DFT results

When an α-In2Se3-type monolayer of GaInS2Se with S-Ga-Se-In-S stacking from the bottom (AbCaB (6-fold/6-fold, centred middle anion) vs. polar phase with 4-fold metal at bottom, variable cell) is calculated with DFT (LDA) (remark: not checked against measurements), the total-energy difference E − E(polar) is 193.04 meV per 5-atom cell. When single-layer α-In2Se3-structured Al2S2Se with atomic planes S/Al/S/Al/Se from the bottom up (AbCaB (6-fold/6-fold, centred middle anion) vs. polar phase with 4-fold metal at bottom, variable cell) is calculated with r²SCAN+rVV10 (remark: not checked against measurements), the total-energy difference E − E(polar) is 303.89 meV per 5-atom cell. We ran DFT (LDA) on an α-In2Se3-type monolayer of Al2O3 (in a form with sixfold metals and the middle anion centred (AbCaB), on the polar form's lattice) (remark: not checked against measurements) and found that its total-energy difference E − E(polar) is -66.44 meV per 5-atom cell. When an α-In2Se3-type monolayer of Ga2Te3 (in a form with sixfold metals and the middle anion centred (AbCaB), on the polar form's lattice) is calculated with DFT-r2SCAN (remark: not checked against measurements; the gap closes away from the polar form, so it's sensitive to the k-mesh; the polar form is unstable), the total-energy difference E − E(polar) is 490.09 meV per 5-atom cell. We ran r²SCAN+rVV10 on an α-In2Se3-type In2S2Se monolayer ordered S-In-Se-In-S upward (in a form with sixfold metals and the middle anion off-centre, on its own relaxed lattice) (remark: not checked against measurements) and found that its total-energy difference E − E(polar) is -90.63 meV per 5-atom cell. We ran DFT-r2SCAN on Al2Te3 (monolayer, structure type α-In2Se3) (in a form with sixfold metals and the middle anion off-centre, on the polar form's lattice) (remark: not checked against measurements) and found that its total-energy difference E − E(polar) is 175.62 meV per 5-atom cell.